Simulation summary

formula & space group & case & functional & remark & result \\
\hline
hydroxylated α-cristobalite SiO$_{2}$(101) (4.9 OH/nm², single silanols) & - & etch step (*CH2)Si(CH3)3 + HCl(g) → *CH3 + SiCl(CH3)3(g) (HCl breaking the last Si-C back bond), 1.63 nm² supercell & HSE06-D3(BJ)//r2SCAN+rVV10 with a ωB97M-V cluster correction & not checked against measurements & E$_{ads}$ of the reactant (negative if bound) -0.33 eV; ΔE (separated reactants → separated products) -0.80 eV; final-state energy relative to the separated reactants (products still adsorbed) -1.45 eV; desorption energy of the gas-phase product 0.65 eV \\
Ge(111), with one H on each top Ge atom & - & etch step (*Ge)2GeF2 + HF(g) + H2O(g) → (*Ge)GeF3 + *GeH + H2O(g) (HF breaking the Ge-Ge back bond, with H2O as the proton's relay; once the site has reacted with 1 HF), 1.25 nm² cell & r2SCAN+rVV10 & not checked against measurements & co-adsorption energy of the two reactant molecules (negative if bound) -1.00 eV; ΔE (separated reactants → separated products) -0.10 eV; final-state energy relative to the separated reactants (products still adsorbed) -0.36 eV; desorption energy of the gas-phase product 0.27 eV \\
SiF$_{3}$N(CH$_{3}$)$_{2}$* dissociation to SiF$_{2}$N(CH$_{3}$)$_{2}$* + F* on the Ti$_{5}$Si$_{3}$(0001) surface exposing both Si and Ti & - & - & rev-vdW-DF2 & not checked against measurements; the program warned about an electronic state & reaction energy at infinite separation of the adsorbed species -1.46 eV \\
ZnInGaO4 & R3m & interstitial H, ordered model, charge +1, no free-carrier scattering, 1e20 defects/cm³ & HSE06 (partly with r2SCAN force constants) + T-matrix and Boltzmann transport & the same calculation in r2SCAN missed its lab check on dopants that give free carriers; the defect's scattering is probably a little low; the real, disordered material conducts heat much less well; rough, as an atom is too loosely held to be harmonic & mode-averaged phonon-defect scattering rate at ν = 1.5 THz 12 ns⁻¹ \\
amorphous oxide with a metal composition of In:Ga:Zn = 2:1:3 & - & Zn atom (bonded to 4 O at 1.95 to 2.03 Å), non-defective cell, melt-quench realization 4 & r2SCAN with semicore states & such values missed their lab check; a learned potential made the glass & ⁶⁷Zn quadrupole coupling constant (C_Q) 26.2 MHz \\
Pca2₁ Hf$_{0.5}$Zr$_{0.5}$O$_{2}$ with La on 6.25% and Ta on 6.25% of the cation sites & - & in-plane lattice fixed to the polar phase's (001) plane at +2% biaxial strain, most stable orientation of this phase, one Hf$_{14}$Zr$_{14}$La$_{2}$Ta$_{2}$O$_{64}$ special quasirandom structure & r2SCAN+rVV10 & - & average effective coordination number of La 6.8; mean bond length of lanthanum atoms 2.388 Å; average effective coordination number of Hf 6.4; mean bond length of hafnium atoms 2.136 Å; average effective coordination number of Zr 6.6; mean bond length of zirconium atoms 2.154 Å \\
theta-Al$_{2}$O$_{3}$ & - & vacancy-hafnium pair (V$_{\mathrm{Al}}$–Hf$_{\mathrm{Al}}$), charge 0, spin 1, on the Al site with 4 O at a mean 1.77 Å and the Al site with 4 O at a mean 1.77 Å, about Cs symmetry, nucleus: Hf with 6 O at 1.83 to 2.28 Å, part of the defect, 3.36 Å from the atom with the most spin & HSE06 & the ground state is unsure; the isotropic part lacks core polarization & ¹⁷⁷Hf isotropic hyperfine parameter a$_{iso}$ -0.04 MHz; ¹⁷⁷Hf dipolar HFC A$_{dip}$ (A∥ = A$_{iso}$ + 2A_dip) 0.04 MHz \\
subsurface O interstitial in Ru(0001) & - & most favorable subsurface site in the 2.15–4.3 Å depth range for the most weakly adsorbed atom at a coverage of 10.5 O atoms per nm² (6 per supercell), the rest left on the surface & rev-vdW-DF2 & - & O vib. freq. (fixed host, min. of 3 modes) 598 cm^-1; middle of three vibrational eigenfrequencies with only the O atom free to move 601 cm^-1; O local vibrational mode (LVM) frequency, highest of three, host frozen 727 cm^-1 \\
Cl adsorbed on clean diamond C(100)-2×1 with unbuckled dimers, 4.0 atoms/nm² & - & surface unit cell of 1.01 nm² & r2SCAN+rVV10 & r2SCAN+rVV10's magnetism here may be an artefact & back-bond scission count per cell 0 \\
GaN(0001), with OH on three in four of the top Ga atoms and H$_{2}$O on the rest & - & reaction O-H* + ZnEt2 → O-ZnEt* + C2H6 (first ligand exchange), surface cell area 1.05 nm² & r2SCAN+rVV10 & other bonds change too; the polar slab has an unscreened field; the saddle covers only a later part of the step & ΔZPE‡ from the initial state of the path 0.00 eV; ΔZPE of the transition state relative to the separated reactants 0.03 eV \\
amorphous oxide with a metal composition of In:Ga:Zn = 1:3:6 & - & O atom (neighbours Ga at 1.86 Å (which has 4 O), Ga at 1.90 Å (4 O), Zn at 2.05 Å (4 O), Zn at 2.10 Å (4 O)), non-defective cell, melt-quench realization 8 & LAK ΔSCF on r2SCAN geometries & not checked against measurements; a learned potential made the glass & O 1s core-level shift (CLS) from the mean O binding energy in the pristine film 1.30 eV \\
single Au adatom at a step along the close-packed direction of Au(100) & - & - & transition-state theory on RPBE with r2SCAN+rVV10's prefactor & the same calculation in r2SCAN+rVV10 missed its lab check on barriers & terrace hopping rate per path at 25 °C 20000 s⁻¹; terrace hopping rate per path at 100 °C 820000 s⁻¹; terrace hopping rate per path at 250 °C 5.7e+07 s⁻¹; terrace hopping rate per path at 400 °C 6e+08 s⁻¹ \\
single C adatom on the V(110) surface & - & - & PBEsol & - & nearest-neighbour distance to V at the saddle point for the most facile hop 1.87 Å; height h at the TS of the most favorable hop, above the top atom of the clean surface -0.06 Å; Bader charge at the transition state of the lowest-barrier hop -1.54 e; magnitude of the adatom's Hirshfeld spin moment at the transition state of the lowest-barrier hop 0.00 μ_B \\
aqueous cleavage of the Ge-O bond of Ge(GeH3)(OH)2-OGeH3 (a cluster model of germanium's native oxide) by water & - & in pure water, 3 extra waters treated explicitly, associative pathway other than the most favorable one found & r2SCAN-D4/SMD//B3LYP-D4 & this method missed its lab check & Gibbs free energy of activation ΔG‡ at 25 °C for the greatest climb from the reactants or any previously reached minimum 73.5 kJ/mol \\
HfO2 & Pca21 & N on O's site next to N on O's site, charge -1, spin 1/2, on the O site with 3 Hf at a mean 2.10 Å and the O site with 4 Hf at a mean 2.18 Å, about C1 symmetry & HSE06 & this charge is never the stable one; the electron may be partly the host's own & total spin population on the Hf atoms -0.01 electrons; total spin population on the N atoms 0.88 electrons; total spin population on the O atoms 0.13 electrons \\
a-ZnSnO$_{3}$ & - & reaction Sn-O + NH3 → Sn-NH2 + H-O of one molecule with one Sn-O bond, at the bond with the most stable TS found & rev-vdW-DF2 on r2SCAN+rVV10 geometries & barely checked against measurements; a learned potential made the glass; probably about 0.2 eV too low, to judge by coupled cluster on molecules; the search is unsure in glasses with a metal; the attacked bond doesn't fully break; a higher saddle may lie on the way & E$_{TS}$ − E(lowest state of the molecule beside the bond) 0.55 eV \\
reaction (CH3)2NNH2* → N(CH3)2* + NH2* on Rh(111) precovered with 1.3 hfac per nm² & - & 1.57 nm² cell, hfac: hexafluoroacetylacetonate & RPBE//rev-vdW-DF2 & the clean surface's cell may differ in width & change in transition-state energy from the clean surface, with both energies relative to the gas -0.21 eV \\
antipolar orthorhombic Pbca HfO$_{2}$ with cation fractions of 3.12% strontium and 3.12% tungsten & - & 0 GPa, Hf$_{30}$SrWO$_{64}$ quasirandom supercell, single configuration & r2SCAN+rVV10 & not checked against measurements & smallest pseudocubic lattice constant 5.005 Å; middle pseudocubic lattice parameter 5.062 Å; longest pseudocubic lattice parameter 5.226 Å \\
amorphous In-Ga-Zn oxide (In:Ga:Zn = 1:2:1) & - & Ga atom (neighbours O at 1.82, 1.88 and 1.94 Å; H at 1.60 Å; nearest metal Zn at 3.15 Å; 1.6 Å from the defect) at an O vacancy holding one H (charge +1; as H on metal; the missing O was bonded to 1 In, 1 Ga and 1 Zn; nearest metals Ga at 1.8 Å, Zn at 2.3 Å, In at 2.6 Å, Ga at 3.2 Å and Zn at 3.3 Å) & HSE06 on r2SCAN geometries & such values missed their lab check; a learned potential made the glass & C_Q (e²qQ/h) of ⁷¹Ga -18.3 MHz; quadrupole asymmetry parameter η 0.67 \\
Al$_{2}$O$_{3}$/Si(001) interface & - & Al atom (bonded to 4 O at 1.82 to 2.04 Å and 1 Al at 2.78 Å; 1.6 Å from the defect's centre; 2.5 Å into the amorphous Al2O3 from the interface) at an O vacancy (charge 0; 2.8 Å into the amorphous Al2O3 from the interface) in a stack & HSE06 & one small model of the interface & net charge on Al from ground-state IAO population analysis 1.00 e \\
SrZrO$_{3}$ in the perovskite structure with 1 vacant Sr site and 1 vacant O site for every 8 formula units & - & configuration: lowest-energy found, stress: none, space group: Pm, axes: pseudocubic (a ≤ b ≤ c) & PBEsol & not checked against measurements & a 4.078 Å; lattice parameter b 4.091 Å; c-axis length 4.111 Å; volume per formula unit 68.57 Å^3; average cation–anion–cation bond angle between linked octahedra 157.3 deg; max(abs(α − 90°), abs(β − 90°), abs(γ − 90°)) 0.7 deg \\
amorphous gallium-zinc oxide (1:2 Ga:Zn) & - & O atom (neighbours Ga at 1.84 Å (which has 4 O), Zn at 1.87 Å (4 O), Zn at 1.99 Å (4 O); 2.63 Å from the defect) at an O vacancy (charge +2; the missing O was bonded to 1 Ga and 2 Zn; nearest metals Zn at 2.1 Å, Ga at 2.5 Å, Zn at 2.5 Å, Ga at 2.6 Å and Ga at 3.7 Å) & r2SCAN with a full core hole & such values missed their lab check; a learned potential made the glass & O K-edge absorption onset shift relative to the same atom without the defect 0.11 eV; defect-induced shift of the same atom's O K-edge absorption centroid -0.10 eV \\
short-circuited Ir(001)/PbZr$_{0.5}$Ti$_{0.5}$O$_{3}$(001)/Ir(001) capacitor with a tetragonal P4mm film & - & 17 cation planes thick, ending in PbO, ordered alloy, fcc Ir strained to fit the film, abrupt single-domain model, at the interface that the polarization points away from & r2SCAN+rVV10 & not checked against measurements & film–electrode spacing, measured from the outermost cations to the first electrode plane 2.61 Å; out-of-plane buckling of the electrode's atomic layer adjacent to the film 0.19 Å; Q$_{Bader}$/A of the electrode's nearer half 1.27 e/nm²; mean Bader charge on the outermost oxygen atoms of the film -1.08 e; height of the film's outermost O atom relative to its last cation plane 0.63 Å \\
Langmuir–Hinshelwood reaction of Ta(CH$_{3}$O)$_{2}$(NH$_{2}$)* with H* yielding Ta(CH$_{3}$O)(NH$_{2}$)* and CH$_{3}$OH* on N-terminated epsilon-TaN(10-11) & - & - & harmonic transition-state theory on optB88-vdW//rev-vdW-DF2 & the same calculation in rev-vdW-DF2 missed its lab check on barriers; probably too high; only an estimate, as no saddle converged & log10 of the forward rate constant in s⁻¹ at 200 °C, per site at unit coverages -2.1; log10 of the forward rate constant in s⁻¹ at 300 °C, per site at unit coverages 0.9; log10 of the forward rate constant in s⁻¹ at 400 °C, per site at unit coverages 3.0; common logarithm of the rate constant of the back reaction in s⁻¹ per site, at 300 °C and unit coverages 13.1 \\
AlAs & F-43m & Zn on Al's site at the As core of the 30° Shockley partial, Burgers vector 1/6⟨112⟩, line along ⟨110⟩, glide plane (111), core structure: glide set, with its core atoms paired along the line, one defect per 16.1 Å of line & r²SCAN & this method missed its lab check in Si; includes the potential of a charged line, which depends on the cell & dislocation binding energy for a Fermi level 0.69 eV above the valence band maximum, positive if attractive 0.39 eV; dislocation binding energy for a Fermi level 1.05 eV above the valence band maximum, positive if attractive 0.39 eV \\
adsorbate-free Ir(111) & - & C atom (in C2H5; bonded to 2 H and C, and to Ir of the surface; one of 2 alike) of reacted GaEt3 (split into C2H5Ga (on Ir) and 2 × C2H5 (on Ir)), coverage 0.98 × 10¹⁴ cm⁻² & PBEsol ΔSCF on r2SCAN+rVV10 geometries & not checked against measurements; other products may be lower & core-level C 1s binding-energy shift (relative to C bonded to 2 H, C and Ga in gaseous GaEt3, after adding the adsorbate-free surface's work function) -0.85 eV \\
transition state for the gas-phase ligand-exchange reaction SiHCl(CH$_{3}$)$_{2}$ + AlH$_{3}$ → SiH$_{2}$ClCH$_{3}$ + AlH$_{2}$(CH$_{3}$) & - & on the singlet potential energy surface & ωB97X-D3(BJ) & - & forming Al–C bond length 2.11 Å; Mayer bond order of the developing aluminum–carbon bond 0.56 \\
ferroelectric o-phase (Pca21) HfO$_{2}$ (001) layer between two grounded Pt (110) contacts & - & 8 cation planes thick, fcc Pt strained to fit the film, abrupt single-domain model, polarization counted from cubic fluorite, polarized from bottom to top, with one O moved from the film's outermost layer into the electrode at the bottom interface, one per 79 Å², neutral cell & RPBE on r2SCAN+rVV10 geometries & the same calculation in r2SCAN+rVV10 missed its lab check; the electrode is strained by up to 6.2%; an electrode reconstructed; the defect may be spread over several sites; includes a change in the film far from the defect & O transfer energy from the film into the electrode 2.73 eV \\
TiSi$_{2}$ & Cmcm & suspended (001)-oriented film, 1.07 nm in thickness,, thickness of 6 atomic planes & RPBE on rescaled r2SCAN geometries & this method missed its lab check on elements' work functions & Φ 4.33 eV \\
Si diffusion along the Σ19 (116)[1-10] symmetric tilt grain boundary in bcc W & - & - & r²SCAN & this method missed its lab check & energy barrier for migration along [1-10] of the pair formed by Si on a W site and a W vacancy 1.58 eV; energy barrier for migration along [33-1] of the pair formed by Si on a W site and a W vacancy 3.73 eV; silicon interstitial or interstitialcy migration barrier in the [1-10] direction 1.18 eV \\
surface reaction NH$_{2}$(ads) + O(ads) → NH(ads) + OH(ads) on Al/Ru-terminated RuAl(110) & - & - & harmonic transition-state theory on rev-vdW-DF2 & this method missed its lab check on barriers & log10 of the forward rate constant in s⁻¹ at 200 °C, per site at unit coverages 4.0; log10 of the forward rate constant in s⁻¹ at 300 °C, per site at unit coverages 5.6; log10 of the forward rate constant in s⁻¹ at 400 °C, per site at unit coverages 6.7; common logarithm of the rate constant of the back reaction in s⁻¹ per site, at 300 °C and unit coverages 5.0 \\
reactant complex of the gas-phase ligand exchange Pt(CH3)2(cod) + Al(C2H5)3 → Pt(C2H5)(CH3)(cod) + Al(C2H5)2(CH3) & - & singlet; cod: 1,5-cyclooctadiene & r2SCAN-D4//ωB97X-D3(BJ) & not checked against measurements & enthalpy minus the summed enthalpies of the isolated reactants, all at 298 K -44.7 kJ/mol \\